Simulation summary

La3As4 (space group I-43d)
functional: r2SCAN meta-GGA
density: 6.37 g/cm³
energy above competing phases: 220 meV/atom
cohesive energy: 4.69 eV/atom
states at Fermi level: 0.68 per eV per atom

Mg3Ir4Sn (space group Pmmm)
functional: r2SCAN meta-GGA
density: 13.08 g/cm³
energy above competing phases: 49 meV/atom
cohesive energy: 4.98 eV/atom
states at Fermi level: 0.28 per eV per atom

Mn3N4 (space group Pnma, #62)
functional: r2SCAN meta-GGA
density: 5.49 g/cm³
energy above competing phases: 185 meV/atom
cohesive energy: 4.44 eV/atom
states at Fermi level: 0.19 per eV per atom

Ba2Ga (space group Pnma, #62)
functional: vdW-DF3-opt2
density: 4.35 g/cm³
energy above competing phases: 56 meV/atom
states at Fermi level: 1.44 per eV per atom

LiRhGe4 (space group I4/mcm)
functional: r²SCAN+rVV10
density: 7.06 g/cm³
cohesive energy: 4.20 eV/atom
states at Fermi level: 0.192 per eV per atom

ScZr4N (space group C2/c)
functional: r2SCAN meta-GGA
density: 5.76 g/cm³
energy above competing phases: 63 meV/atom
cohesive energy: 5.92 eV/atom
states at Fermi level: 0.95 per eV per atom

Sc7In3N2 (space group I4/mmm, #139)
functional: r2SCAN meta-GGA
density: 4.89 g/cm³
energy above competing phases: 62 meV/atom
cohesive energy: 4.84 eV/atom
states at Fermi level: 0.18 per eV per atom

SrCu4Ga2 (space group I4/mmm, #139)
functional: r2SCAN meta-GGA
density: 7.28 g/cm³
energy above competing phases: 147 meV/atom
cohesive energy: 3.40 eV/atom
states at Fermi level: 0.36 per eV per atom